Relaxed structures from a DFT study of these cases:
- an As dangling bond (backed by two Ga and one Al) with added F near the interface of Al2O3 on As-terminated GaAs(001)
- an As dangling bond (backed by two Ga and one Al) near the interface of Al2O3 on As-terminated GaAs(001)

They can include metastable forms and reference structures, such as a clean host or a free molecule. Learned potentials proposed many of the starting structures, and made any amorphous part.

A periodic cell (Al56As56FGa48H3O78), relaxed in r2SCAN:
242
Lattice="11.3358 0 0 0 11.3358 0 -0.0883 -0.3394 31.3893" pbc="T T T"
As 9.688 3.544 0.034
As 3.601 3.565 0.301
As 7.544 7.35 0.298
As 0.879 0.409 0.374
As 1.886 7.237 0.515
As 10.34 10.026 0.566
As 4.859 10.178 0.736
As 6.576 0.623 0.91
Ga 8.633 5.339 1.373
Ga 11.202 2.57 1.606
Ga 5.394 2.723 1.755
Ga 2.789 5.328 1.775
Ga 0.104 8.154 1.913
Ga 5.926 8.23 1.888
Ga 2.774 11.062 1.891
Ga 8.601 10.987 2.08
As 7.105 4.027 2.99
As 9.889 6.713 3.115
As 4.303 6.809 3.126
As 1.337 3.908 3.16
As 4.151 1.21 3.289
As 9.966 1.218 3.285
As 1.483 9.584 3.341
As 7.175 9.589 3.456
Ga 5.716 5.367 4.536
Ga 8.436 2.624 4.57
Ga 11.301 5.337 4.585
Ga 2.75 2.602 4.688
Ga 2.907 8.134 4.676
Ga 8.594 8.101 4.714
Ga 0.018 11.063 4.68
Ga 5.635 11.088 4.673
As 7.082 1.169 6.033
As 4.262 3.999 6.014
As 9.876 3.968 6.043
As 1.422 6.728 6.023
As 1.409 1.13 6.106
As 7.085 6.737 6.064
As 4.257 9.62 6.072
As 9.967 9.6 6.073
Ga 5.65 2.565 7.446
Ga 8.501 11.038 7.441
Ga 11.291 2.535 7.474
Ga 8.487 5.347 7.501
Ga 2.839 5.36 7.476
Ga 0.042 8.17 7.46
Ga 5.682 8.198 7.466
Ga 2.832 11.029 7.5
As 4.263 1.132 8.875
As 9.898 1.104 8.891
As 1.403 3.934 8.878
As 7.062 3.937 8.9
As 4.249 6.795 8.883
As 9.926 6.781 8.87
As 1.421 9.585 8.891
As 7.094 9.618 8.873
Ga 2.824 2.521 10.301
Ga 8.474 2.515 10.313
Ga -0.022 5.347 10.293
Ga 5.662 5.38 10.3
Ga 2.83 8.187 10.325
Ga 8.505 8.185 10.292
Ga -0.024 10.984 10.29
Ga 5.685 11.054 10.292
As 1.405 1.062 11.673
As 4.244 3.971 11.7
As 9.856 3.972 11.713
As 1.401 6.737 11.716
As 7.1 6.768 11.727
As 4.256 9.64 11.69
As 9.884 9.587 11.733
As 7.1 1.095 11.754
Ga 11.261 2.468 13.011
Ga 5.695 2.59 13.104
Ga 11.271 8.108 13.112
Ga 5.694 8.241 13.076
Ga 2.842 11.03 13.137
Ga 2.812 5.335 13.162
Ga 8.457 5.353 13.239
Ga 8.501 10.998 13.213
As 1.365 3.788 14.43
As 9.96 1.107 14.539
As 4.265 1.212 14.481
As 4.301 6.834 14.494
As 1.39 9.515 14.453
As 7.043 9.56 14.615
As 7.043 3.911 14.679
As 9.912 6.749 14.665
Ga 11.23 5.051 15.9
Ga 2.836 8.196 15.911
Ga 0.118 10.989 15.902
Ga 5.664 11.153 15.9
Ga 2.8 2.512 15.989
Ga 5.492 5.329 16.02
Ga 8.536 2.444 16.076
Ga 8.54 8.24 16.125
As 1.919 6.085 16.998
As 3.708 10.21 17.148
As 9.588 10.156 17.147
As 1.856 0.623 17.393
As 3.7 4.365 17.433
As 7.038 1.038 17.539
As 10.135 3.595 17.491
As 7.053 6.692 17.503
H 5.94 2.124 17.708
H 1.436 6.325 18.412
Al 8.693 5.196 18.584
Al 10.026 9.817 19.414
Al 4.231 10.236 19.5
O 9.725 6.092 19.695
Al 6.382 7.371 19.725
O 10.887 8.305 19.961
O 5.05 8.705 20.018
O 5.301 0.263 20.088
O 8.173 4.31 20.139
O 8.391 10.102 20.113
O 2.222 7.465 20.238
O 2.56 10.285 20.169
Al 7.256 0.098 20.289
O 2.712 1.964 20.262
Al 1.464 0.545 20.406
O 5.461 3.22 20.408
Al 1.179 9.046 20.395
O 0.05 10.627 20.413
O 5.116 6.23 20.451
O 8.245 1.572 20.555
Al 4.428 1.766 20.568
O 0.244 1.936 20.601
O 0.339 4.605 20.619
Al 3.928 7.524 20.712
Al 7.229 3.039 20.797
O 2.825 4.658 20.805
Al 1.529 5.885 20.789
O 7.73 7.716 20.799
Al 1.517 3.242 20.938
Al 9.872 4.732 20.923
Al 9.58 7.396 20.924
Al 4.577 4.668 21.123
Al 9.971 1.631 21.28
Al 7.854 9.207 21.866
O 9.679 3.239 22.06
O 9.591 8.877 22.149
O 7.189 10.892 22.113
O 9.721 6.027 22.175
O 1.056 9.027 22.172
O 1.755 0.591 22.278
O 4.382 1.669 22.338
O 3.749 7.682 22.448
Al 10.923 10.094 22.385
O 10.129 0.374 22.494
O 1.301 6.34 22.509
O 6.989 2.868 22.574
O 4.83 4.492 22.841
O 1.46 3.416 22.888
O 4.128 10.214 22.937
Al 3.388 0.361 23.015
Al 2.055 7.878 23.026
O 6.659 8.499 23.168
Al 4.917 8.78 23.276
Al 5.426 2.587 23.433
Al 8.547 3.027 23.403
Al 1.327 1.769 23.567
Al 7.489 0.196 23.746
Al 1.281 5.032 23.707
Al 9.507 5.903 23.901
O 8.616 1.517 24.225
O 11.186 10.294 24.19
O 8.45 4.478 24.339
O 5.99 0.909 24.363
O 8.724 7.367 24.448
Al 10.025 0.374 24.525
O 2.727 1.101 24.491
O -0.055 1.762 24.603
Al 4.575 5.031 24.575
O 2.744 5.585 24.575
O 8.633 10.383 24.552
O 11.069 5.34 24.652
O 2.042 8.444 24.685
Al 6.72 7.636 24.818
O 4.935 3.296 24.942
O 4.906 8.212 24.947
O 6.25 5.905 25.002
Al 9.096 8.859 25.335
Al 0.759 9.484 25.404
Al 7.454 4.848 25.807
Al 3.466 8.97 25.829
Al 5.596 0.338 25.998
O 4.234 10.566 25.952
Al 2.838 0.512 26.177
O 7.551 8.493 26.263
O 10.704 8.714 26.294
Al -0.047 1.944 26.383
Al 2.719 6.016 26.371
O 1.893 10.316 26.396
O 10.277 0.469 26.494
O 4.128 5.013 26.48
Al 10.791 5.1 26.501
O 8.926 5.584 26.566
Al 4.706 3.36 26.72
O 4.439 1.49 26.831
O 1.683 1.831 26.806
O 6.975 0.035 26.932
O 10.573 3.425 26.938
O 1.129 5.581 26.934
O 6.526 3.803 26.958
O 3.153 7.653 26.993
Al 7.687 8.378 27.99
Al 11.092 8.647 28.113
Al 10.3 0.266 28.267
Al 8.789 5.624 28.34
O 3.757 3.128 28.426
Al 1.695 2.32 28.545
O 10.518 5.492 28.523
O 7.391 6.712 28.488
O 9.381 8.572 28.627
Al 6.927 0.105 28.65
Al 4.43 1.372 28.735
O 11.169 1.728 28.705
Al 6.79 3.547 28.731
O 1.018 7.589 28.683
O 0.176 10.306 28.664
Al 2.929 7.676 28.803
O 8.464 3.993 28.866
Al 1.008 5.693 28.87
O 5.126 -0.26 28.992
O 6.222 1.905 28.992
Al 10.516 3.499 29.003
O 8.783 -0.032 29.128
O 2.645 0.873 29.068
O 1.028 3.851 29.073
O 2.867 5.857 29.09
O 7.077 9.504 29.226
O 4.818 7.761 29.31
O 2.936 9.425 29.345
O 5.649 4.839 29.409
Al 1.736 10.72 29.547
Al 3.886 4.47 29.631
Al 4.74 9.524 29.733
Al 6.088 6.552 29.75
Al 8.769 9.675 29.982
F 0.655 5.906 30.678
H 6.865 0.443 30.843

A periodic cell (Al56As56FGa48H3O78, charge -1, net moment 1 μB), relaxed in r2SCAN:
242
Lattice="11.3358 0 0 0 11.3358 0 -0.0883 -0.3394 31.3893" pbc="T T T"
H 8.869 2.748 0.065
As 9.969 3.803 0.082
As 3.67 3.553 0.315
As 7.527 7.36 0.288
As 0.896 0.391 0.383
As 6.712 0.573 0.452
As 2.217 7.492 0.56
As 10.343 10.033 0.595
As 4.912 10.196 0.721
Ga 8.598 5.453 1.499
Ga 5.556 2.543 1.6
Ga 0.008 2.515 1.667
Ga 2.885 5.431 1.672
Ga 0.264 8.181 1.801
Ga 5.93 8.269 1.895
Ga 2.842 11.033 1.881
Ga 8.511 11.093 1.974
As 7.129 3.987 2.958
As 1.435 3.979 3.105
As 10.012 6.783 3.08
As 4.232 1.219 3.233
As 4.382 6.804 3.152
As 9.971 1.219 3.254
As 1.513 9.617 3.35
As 7.229 9.63 3.42
Ga 8.499 2.652 4.549
Ga 5.79 5.377 4.525
Ga 2.837 2.633 4.613
Ga 0.021 5.349 4.553
Ga 2.959 8.158 4.644
Ga 5.683 11.102 4.632
Ga 8.662 8.151 4.659
Ga 0.065 11.098 4.655
As 7.129 1.188 6.006
As 4.321 4.013 5.995
As 9.934 3.993 6.027
As 1.472 6.748 6
As 7.173 6.761 6.032
As 1.471 1.181 6.06
As 4.309 9.641 6.051
As 10.015 9.634 6.056
Ga 0.016 2.559 7.445
Ga 5.699 2.576 7.422
Ga 2.888 5.377 7.445
Ga 0.088 8.191 7.43
Ga 5.74 8.212 7.426
Ga 8.541 11.061 7.417
Ga 8.547 5.374 7.482
Ga 2.876 11.056 7.457
As 4.304 1.148 8.857
As 9.946 1.127 8.866
As 1.451 3.958 8.863
As 7.109 3.958 8.876
As 4.299 6.813 8.857
As 9.979 6.804 8.86
As 1.466 9.61 8.864
As 7.137 9.635 8.853
Ga 2.865 2.536 10.28
Ga 8.517 2.532 10.288
Ga 0.024 5.365 10.278
Ga 5.703 5.394 10.276
Ga 2.873 8.206 10.293
Ga 8.546 8.203 10.27
Ga 0.015 11.001 10.264
Ga 5.722 11.065 10.269
As 1.439 1.078 11.656
As 7.138 1.111 11.735
As 4.281 3.987 11.685
As 9.894 3.988 11.698
As 1.442 6.758 11.701
As 7.138 6.784 11.708
As 9.921 9.605 11.717
As 4.292 9.654 11.675
Ga 11.292 2.478 12.997
Ga 5.728 2.6 13.086
Ga 2.845 5.349 13.146
Ga -0.034 8.122 13.097
Ga 5.727 8.252 13.059
Ga 2.87 11.042 13.118
Ga 8.488 5.366 13.221
Ga 8.532 11.009 13.196
As 1.391 3.803 14.418
As 1.415 9.53 14.442
As 9.987 1.117 14.53
As 4.292 1.222 14.465
As 4.332 6.847 14.481
As 7.069 9.573 14.605
As 7.071 3.925 14.663
As 9.936 6.764 14.655
Ga 5.686 -0.171 15.891
Ga 11.25 5.063 15.891
Ga 2.863 8.207 15.894
Ga 0.141 10.999 15.897
Ga 2.823 2.52 15.973
Ga 5.515 5.337 16.007
Ga 8.553 2.451 16.063
Ga 8.557 8.25 16.12
As 1.944 6.097 16.981
As 3.728 10.219 17.144
As 9.611 10.16 17.149
As 1.88 0.634 17.384
As 3.722 4.373 17.42
As 7.05 1.055 17.531
As 10.147 3.606 17.481
As 7.059 6.696 17.507
H 5.952 2.143 17.683
H 1.477 6.351 18.395
Al 8.683 5.179 18.587
Al 10.003 9.804 19.424
Al 4.209 10.219 19.506
O 9.702 6.071 19.709
Al 6.351 7.352 19.732
O 10.855 8.287 19.97
O 5.017 8.682 20.022
O 5.288 0.244 20.093
O 8.155 4.278 20.134
O 8.365 10.081 20.113
O 2.536 10.263 20.171
Al 7.234 0.072 20.32
O 2.689 1.939 20.287
O 2.19 7.438 20.252
Al 1.442 0.522 20.438
O 5.435 3.2 20.417
Al 1.15 9.024 20.407
O 0.032 10.607 20.418
O 5.086 6.211 20.46
O 8.221 1.546 20.569
Al 4.408 1.743 20.586
O 0.22 1.913 20.617
O 0.311 4.581 20.638
Al 3.897 7.505 20.729
Al 7.205 3.015 20.806
O 2.797 4.633 20.817
Al 1.502 5.861 20.816
O 7.695 7.696 20.811
Al 9.843 4.711 20.938
Al 9.548 7.376 20.934
Al 1.49 3.218 20.967
Al 4.549 4.647 21.137
Al 9.948 1.603 21.298
Al 7.817 9.173 21.898
O 9.649 3.214 22.069
O 7.163 10.865 22.13
O 9.677 6.007 22.184
O 9.558 8.851 22.157
O 1.027 9 22.183
O 1.73 0.569 22.3
O 4.367 1.638 22.353
Al 10.892 10.06 22.41
O 10.105 0.34 22.502
O 1.267 6.314 22.529
O 3.713 7.659 22.464
O 6.958 2.833 22.582
O 1.427 3.393 22.914
O 4.796 4.47 22.852
O 4.11 10.193 22.914
Al 3.366 0.336 23.032
Al 2.02 7.851 23.053
O 6.616 8.474 23.184
Al 4.876 8.759 23.3
Al 8.517 2.997 23.413
Al 5.402 2.555 23.456
Al 1.302 1.744 23.602
Al 1.242 5.014 23.742
Al 7.454 0.168 23.77
Al 9.454 5.884 23.911
O 8.591 1.487 24.229
O 11.146 10.248 24.208
O 8.391 4.457 24.325
O 5.969 0.88 24.411
O 2.714 1.077 24.503
O 8.678 7.352 24.456
Al 9.995 0.338 24.552
O 11.254 1.714 24.63
Al 4.522 5.012 24.59
O 11.014 5.327 24.65
O 2.706 5.571 24.598
O 8.59 10.351 24.565
O 2.005 8.425 24.703
Al 6.675 7.617 24.844
O 4.894 3.273 24.949
O 6.195 5.886 25.001
O 4.864 8.197 24.968
Al 9.055 8.833 25.364
Al 0.717 9.451 25.438
Al 7.391 4.817 25.796
Al 3.425 8.952 25.872
O 4.217 10.543 25.971
Al 5.589 0.31 26.068
Al 2.823 0.488 26.19
O 7.508 8.473 26.282
O 10.656 8.688 26.321
Al 11.242 1.89 26.429
Al 2.679 5.99 26.428
O 1.872 10.294 26.4
O 10.226 0.404 26.483
O 4.093 4.983 26.489
Al 10.745 5.095 26.504
O 8.842 5.554 26.549
Al 4.66 3.33 26.727
O 4.403 1.472 26.849
O 1.656 1.808 26.788
O 10.502 3.402 26.881
O 1.078 5.559 26.926
O 6.483 3.772 26.959
O 3.11 7.633 27.025
O 6.94 0.042 27.05
Al 7.645 8.369 28.017
Al 11.03 8.622 28.159
Al 10.228 0.211 28.264
Al 8.717 5.584 28.323
O 3.658 3.107 28.422
O 10.447 5.448 28.434
Al 1.74 2.34 28.504
O 7.343 6.691 28.492
O 11.079 1.706 28.612
Al 6.732 3.53 28.734
O 0.957 7.563 28.692
O 9.322 8.574 28.665
O 0.138 10.289 28.662
Al 6.861 0.092 28.798
Al 4.381 1.349 28.767
Al 10.484 3.472 28.861
O 8.421 3.946 28.893
Al 0.922 5.674 28.948
Al 2.855 7.643 28.855
O 5.045 -0.286 28.997
O 6.135 1.917 29.027
O 0.963 3.807 29.01
O 2.595 0.858 29.059
O 2.807 5.812 29.061
O 8.745 -0.055 29.17
O 7.004 9.464 29.247
O 4.761 7.726 29.323
O 2.884 9.41 29.335
O 5.598 4.826 29.39
Al 1.695 10.706 29.538
Al 3.831 4.454 29.637
Al 4.685 9.491 29.744
Al 6.036 6.536 29.755
Al 8.677 9.673 30.06
F 0.427 5.762 30.605

A periodic cell (Al56As56FGa48H3O78), relaxed in HSE06:
242
Lattice="11.3358 0 0 0 11.3358 0 -0.0883 -0.3394 31.3893" pbc="T T T"
As 9.683 3.542 0.014
As 3.598 3.564 0.29
As 7.565 7.38 0.285
As 0.876 0.411 0.369
As 1.889 7.241 0.493
As 10.352 10.043 0.56
As 4.869 10.189 0.734
As 6.574 0.623 0.904
Ga 8.642 5.353 1.35
Ga 11.209 2.588 1.592
Ga 5.4 2.734 1.742
Ga 2.802 5.335 1.763
Ga 0.106 8.162 1.898
Ga 5.936 8.235 1.877
Ga 2.778 11.068 1.881
Ga 8.606 10.997 2.071
As 7.115 4.039 2.972
As 1.346 3.917 3.148
As 9.892 6.719 3.101
As 4.312 6.817 3.114
As 4.158 1.218 3.274
As 9.976 1.23 3.273
As 1.487 9.589 3.328
As 7.18 9.599 3.447
Ga 5.725 5.374 4.525
Ga 8.442 2.634 4.558
Ga 11.307 5.346 4.575
Ga 2.756 2.608 4.678
Ga 2.915 8.142 4.665
Ga 8.6 8.109 4.705
Ga 0.024 11.071 4.669
Ga 5.639 11.097 4.662
As 7.089 1.178 6.023
As 4.27 4.007 6.004
As 9.883 3.976 6.035
As 1.429 6.736 6.015
As 1.416 1.137 6.099
As 7.092 6.744 6.056
As 4.264 9.629 6.064
As 9.973 9.609 6.065
Ga 5.657 2.573 7.44
Ga 8.506 11.047 7.435
Ga 11.297 2.543 7.468
Ga 2.846 5.368 7.471
Ga 8.495 5.355 7.497
Ga 0.05 8.179 7.454
Ga 5.69 8.206 7.461
Ga 2.839 11.037 7.496
As 4.27 1.14 8.872
As 9.904 1.112 8.889
As 1.41 3.942 8.875
As 7.069 3.944 8.898
As 4.256 6.803 8.881
As 9.935 6.789 8.867
As 1.428 9.593 8.89
As 7.101 9.627 8.871
Ga 2.832 2.529 10.301
Ga 8.481 2.523 10.315
Ga -0.013 5.355 10.293
Ga 5.67 5.388 10.3
Ga 2.837 8.195 10.326
Ga 8.514 8.194 10.29
Ga -0.017 10.993 10.29
Ga 5.692 11.062 10.292
As 1.413 1.07 11.677
As 4.252 3.978 11.703
As 9.863 3.982 11.716
As 1.41 6.744 11.72
As 7.111 6.775 11.727
As 4.262 9.65 11.693
As 9.891 9.597 11.736
As 7.108 1.101 11.759
Ga 11.268 2.477 13.016
Ga 5.703 2.597 13.109
Ga 11.277 8.116 13.115
Ga 5.706 8.251 13.074
Ga 2.848 11.04 13.145
Ga 2.822 5.342 13.169
Ga 8.464 5.36 13.247
Ga 8.509 11.005 13.222
As 1.373 3.797 14.438
As 4.273 1.219 14.491
As 4.316 6.842 14.493
As 1.395 9.523 14.46
As 9.97 1.115 14.551
As 7.051 9.566 14.624
As 7.053 3.914 14.689
As 9.918 6.76 14.674
Ga 11.234 5.061 15.907
Ga 2.847 8.199 15.905
Ga 0.121 10.992 15.916
Ga 5.672 11.158 15.911
Ga 2.806 2.519 15.997
Ga 5.504 5.336 16.021
Ga 8.546 2.447 16.093
Ga 8.547 8.249 16.138
As 1.94 6.09 16.986
As 3.702 10.223 17.147
As 9.564 10.193 17.155
As 1.871 0.621 17.402
As 3.704 4.383 17.429
As 10.15 3.601 17.504
As 7.064 6.69 17.511
As 7.043 1.043 17.556
H 5.946 2.129 17.725
H 1.485 6.369 18.398
Al 8.703 5.196 18.593
Al 10.021 9.822 19.42
Al 4.224 10.235 19.5
O 9.728 6.093 19.707
Al 6.376 7.37 19.731
O 10.88 8.312 19.958
O 5.038 8.697 20.009
O 5.297 0.26 20.091
O 8.181 4.308 20.144
O 8.387 10.103 20.117
O 2.553 10.276 20.17
Al 7.259 0.103 20.287
O 2.715 1.962 20.273
O 2.213 7.455 20.252
Al 1.468 0.542 20.416
O 5.466 3.218 20.418
Al 1.171 9.045 20.403
O 0.05 10.627 20.423
O 5.11 6.23 20.461
O 8.251 1.573 20.561
Al 4.431 1.764 20.576
O 0.248 1.933 20.61
O 0.345 4.604 20.632
Al 3.922 7.523 20.714
Al 7.238 3.039 20.802
O 2.829 4.651 20.819
Al 1.536 5.876 20.814
O 7.724 7.721 20.802
Al 9.875 4.736 20.93
Al 9.575 7.399 20.929
Al 1.519 3.237 20.952
Al 4.58 4.665 21.132
Al 9.975 1.633 21.288
Al 7.854 9.213 21.863
O 9.68 3.241 22.061
O 9.588 8.879 22.145
O 7.193 10.895 22.112
O 9.722 6.03 22.182
O 1.048 9.021 22.176
O 1.764 0.592 22.284
O 4.388 1.67 22.344
O 3.751 7.692 22.448
Al 10.92 10.094 22.383
O 10.135 0.375 22.498
O 1.309 6.338 22.525
O 6.994 2.87 22.576
O 4.834 4.484 22.848
O 1.459 3.415 22.898
O 4.124 10.215 22.945
Al 3.395 0.365 23.021
Al 2.059 7.881 23.026
O 6.66 8.507 23.171
Al 4.919 8.787 23.28
Al 5.433 2.593 23.431
Al 8.549 3.029 23.403
Al 1.33 1.766 23.57
Al 7.497 0.201 23.743
Al 1.285 5.029 23.719
Al 9.51 5.901 23.907
O 8.624 1.519 24.221
O 11.183 10.289 24.188
O 8.45 4.479 24.339
O 6 0.909 24.36
Al 10.03 0.373 24.522
O 2.73 1.106 24.492
O 8.73 7.368 24.45
O -0.048 1.754 24.607
Al 4.581 5.027 24.582
O 2.75 5.576 24.581
O 8.638 10.388 24.551
O 11.07 5.333 24.656
O 2.045 8.445 24.681
Al 6.725 7.643 24.817
O 4.96 3.298 24.945
O 4.912 8.222 24.948
O 6.255 5.912 25.001
Al 9.103 8.864 25.329
Al 0.762 9.485 25.398
Al 7.455 4.854 25.804
Al 3.466 8.976 25.824
O 4.235 10.571 25.949
Al 5.597 0.342 25.993
Al 2.844 0.511 26.174
O 7.564 8.496 26.26
O 10.71 8.72 26.289
Al -0.042 1.936 26.383
Al 2.728 6.014 26.373
O 1.903 10.31 26.384
O 10.282 0.47 26.497
O 4.135 5.01 26.472
Al 10.797 5.091 26.504
O 8.934 5.574 26.561
Al 4.721 3.362 26.721
O 4.442 1.492 26.824
O 1.685 1.819 26.81
O 6.97 0.036 26.927
O 10.586 3.418 26.945
O 1.136 5.577 26.929
O 6.533 3.814 26.96
O 3.16 7.654 26.985
Al 7.704 8.381 27.984
Al 11.102 8.652 28.106
Al 10.306 0.265 28.267
Al 8.793 5.616 28.331
O 3.792 3.133 28.418
Al 1.684 2.306 28.546
O 10.524 5.486 28.511
O 7.407 6.717 28.481
Al 6.93 0.104 28.641
O 9.394 8.577 28.623
Al 4.442 1.378 28.725
O 11.177 1.724 28.708
Al 6.79 3.552 28.73
O 1.024 7.588 28.67
O 0.185 10.308 28.661
Al 2.933 7.679 28.795
O 8.461 3.998 28.867
Al 1.018 5.691 28.853
O 5.133 -0.256 28.994
O 6.232 1.906 28.983
Al 10.53 3.502 28.999
O 8.788 -0.031 29.12
O 2.655 0.879 29.069
O 1.041 3.848 29.065
O 2.876 5.859 29.074
O 7.09 9.508 29.214
O 4.823 7.768 29.308
O 2.939 9.426 29.342
O 5.66 4.851 29.416
Al 1.744 10.725 29.544
Al 3.897 4.474 29.62
Al 6.1 6.566 29.744
Al 4.739 9.529 29.73
Al 8.776 9.679 29.974
F 0.672 5.912 30.665
H 6.861 0.448 30.838

A periodic cell (Al56As56FGa48H3O78, charge -1, net moment 1 μB), relaxed in HSE06:
242
Lattice="11.3358 0 0 0 11.3358 0 -0.0883 -0.3394 31.3893" pbc="T T T"
H 8.266 2.147 0.022
As 10.05 3.909 0.088
As 7.198 1.08 0.305
As 3.692 3.619 0.312
As 7.513 7.372 0.286
As 2.371 7.635 0.307
As 0.883 0.425 0.367
As 10.379 10.068 0.585
As 4.091 9.368 0.813
Ga 5.641 2.631 1.528
Ga 8.623 5.481 1.476
Ga 0.038 2.58 1.639
Ga 3.041 5.574 1.631
Ga 0.389 8.266 1.729
Ga 5.907 8.195 1.929
Ga 2.735 11.033 1.945
Ga 8.601 11.216 1.928
As 7.167 4.034 2.974
As 1.501 4.082 3.024
As 10.093 6.836 2.995
As 4.294 1.215 3.095
As 10.051 1.273 3.271
As 4.438 6.768 3.272
As 7.218 9.728 3.278
As 1.463 9.639 3.431
Ga 2.899 2.66 4.499
Ga 8.532 2.682 4.541
Ga 0.059 5.389 4.51
Ga 8.683 8.235 4.533
Ga 5.843 5.346 4.599
Ga 5.7 11.14 4.582
Ga 2.978 8.185 4.666
Ga 0.053 11.137 4.715
As 1.533 1.233 6.016
As 7.146 1.212 5.982
As 4.338 3.988 5.997
As 9.972 4.037 5.999
As 1.485 6.77 5.999
As 7.232 6.83 5.985
As 4.346 9.685 6.032
As 9.986 9.658 6.052
Ga 0.058 2.597 7.413
Ga 5.724 2.579 7.429
Ga 2.908 5.387 7.43
Ga 0.091 8.218 7.415
Ga 5.778 8.247 7.402
Ga 2.91 11.1 7.438
Ga 8.535 11.09 7.418
Ga 8.586 5.427 7.452
As 9.975 1.161 8.835
As 7.14 3.997 8.846
As 4.328 6.838 8.826
As 1.484 9.647 8.833
As 4.329 1.165 8.868
As 1.474 3.982 8.862
As 10.004 6.833 8.862
As 7.149 9.662 8.861
Ga 0.035 11.031 10.247
Ga 2.887 2.561 10.281
Ga 8.544 2.567 10.266
Ga 0.047 5.389 10.278
Ga 5.727 5.421 10.259
Ga 2.892 8.232 10.265
Ga 8.566 8.23 10.27
Ga 5.738 11.085 10.284
As 1.456 1.102 11.653
As 7.167 1.14 11.726
As 4.306 4.015 11.678
As 9.913 4.013 11.697
As 1.468 6.788 11.692
As 7.159 6.806 11.702
As 9.944 9.636 11.71
As 4.301 9.671 11.674
Ga -0.028 2.499 12.999
Ga 5.75 2.623 13.082
Ga 2.868 5.375 13.144
Ga -0.016 8.146 13.09
Ga 5.748 8.273 13.052
Ga 2.881 11.063 13.121
Ga 8.504 5.388 13.223
Ga 8.553 11.036 13.197
As 1.408 3.83 14.418
As 1.427 9.552 14.446
As 10.006 1.138 14.54
As 4.308 1.242 14.463
As 4.359 6.868 14.476
As 7.085 9.596 14.604
As 7.091 3.943 14.667
As 9.951 6.791 14.657
Ga 5.703 -0.148 15.895
Ga 11.261 5.088 15.893
Ga 2.883 8.224 15.881
Ga 0.151 11.013 15.912
Ga 2.837 2.539 15.971
Ga 5.535 5.356 16.006
Ga 8.567 2.466 16.075
Ga 8.571 8.274 16.13
As 1.972 6.119 16.962
As 3.731 10.243 17.137
As 9.592 10.211 17.159
As 1.905 0.645 17.387
As 3.73 4.403 17.409
As 7.054 1.078 17.543
As 10.169 3.622 17.487
As 7.074 6.701 17.517
H 5.956 2.168 17.685
H 1.544 6.417 18.374
Al 8.69 5.174 18.598
Al 9.988 9.808 19.433
Al 4.194 10.209 19.506
O 9.699 6.065 19.729
Al 6.334 7.342 19.741
O 10.834 8.291 19.968
O 4.989 8.661 20.011
O 5.28 0.231 20.101
O 8.156 4.266 20.139
O 8.351 10.076 20.119
O 2.518 10.245 20.169
Al 7.227 0.064 20.338
O 2.685 1.928 20.312
O 2.168 7.413 20.276
O 5.43 3.189 20.441
Al 1.131 9.012 20.417
O 0.023 10.6 20.437
Al 1.439 0.511 20.465
O 5.073 6.199 20.484
O 8.215 1.537 20.584
Al 4.404 1.729 20.605
O 0.217 1.902 20.641
O 0.308 4.572 20.669
Al 3.88 7.492 20.739
Al 7.206 3.007 20.818
O 2.793 4.617 20.846
O 7.677 7.693 20.819
Al 1.501 5.84 20.867
Al 9.531 7.374 20.942
Al 1.484 3.205 21
Al 9.837 4.707 20.954
Al 4.543 4.634 21.165
Al 9.941 1.597 21.314
Al 7.802 9.162 21.911
O 9.634 3.207 22.077
O 7.156 10.852 22.142
O 9.662 6.005 22.195
O 9.542 8.841 22.16
O 1.007 8.981 22.187
O 1.736 0.561 22.317
O 4.375 1.616 22.37
Al 10.876 10.05 22.407
O 10.092 0.329 22.507
O 3.705 7.654 22.472
O 6.951 2.822 22.593
O 1.275 6.3 22.572
O 1.424 3.384 22.941
O 4.786 4.436 22.881
O 4.1 10.178 22.922
Al 3.369 0.322 23.053
Al 2.015 7.851 23.061
O 6.605 8.463 23.198
Al 4.867 8.749 23.316
Al 8.507 2.986 23.422
Al 5.387 2.571 23.454
Al 1.305 1.732 23.619
Al 7.446 0.155 23.782
Al 1.243 5.002 23.787
Al 9.438 5.873 23.92
O 8.584 1.474 24.23
O 11.136 10.242 24.197
O 8.377 4.446 24.332
Al 9.991 0.327 24.545
O 5.972 0.835 24.455
O 2.712 1.063 24.516
O 8.659 7.337 24.47
O 11.249 1.703 24.631
Al 4.503 4.982 24.633
O 8.582 10.341 24.577
O 10.993 5.31 24.657
O 2.701 5.534 24.655
O 2.002 8.434 24.702
Al 6.663 7.602 24.86
O 4.888 3.238 24.966
O 6.18 5.87 25.017
O 4.861 8.186 24.979
Al 9.036 8.82 25.372
Al 0.705 9.451 25.427
Al 7.379 4.804 25.803
Al 3.41 8.916 25.881
O 4.183 10.511 25.994
Al 5.57 0.257 26.1
Al 2.805 0.464 26.2
O 7.5 8.46 26.298
O 10.643 8.684 26.302
Al 11.232 1.876 26.431
O 1.833 10.296 26.405
O 10.215 0.396 26.468
O 4.103 4.934 26.512
Al 10.718 5.071 26.504
Al 2.682 5.934 26.525
O 8.829 5.534 26.559
Al 4.669 3.279 26.741
O 1.646 1.801 26.781
O 4.391 1.423 26.883
O 10.477 3.381 26.88
O 1.045 5.52 26.923
O 6.487 3.743 26.955
O 3.088 7.61 27.031
O 6.84 -0.061 27.162
Al 7.627 8.384 28.039
Al 11.02 8.609 28.127
Al 10.222 0.198 28.239
Al 8.697 5.573 28.331
O 3.642 3.077 28.422
Al 1.746 2.338 28.487
O 10.425 5.418 28.45
O 7.338 6.696 28.499
O 11.066 1.69 28.595
Al 6.718 3.521 28.732
O 0.92 7.53 28.658
O 9.327 8.544 28.653
O 0.113 10.272 28.651
Al 4.371 1.319 28.805
Al 10.467 3.451 28.844
Al 6.842 0.048 28.911
O 8.401 3.938 28.904
Al 0.899 5.646 28.925
O 2.796 5.769 28.925
Al 2.802 7.627 28.868
O 6.099 1.919 29.016
O 0.944 3.782 29.006
O 8.767 -0.087 29.148
O 2.577 0.854 29.057
O 5.03 -0.287 29.265
O 4.74 7.734 29.318
O 2.829 9.424 29.253
O 7.046 9.451 29.327
O 5.589 4.833 29.366
Al 1.656 10.715 29.51
Al 3.828 4.455 29.588
Al 6.02 6.544 29.748
Al 4.549 9.459 29.859
Al 8.74 9.654 30.037
F 0.515 5.75 30.612
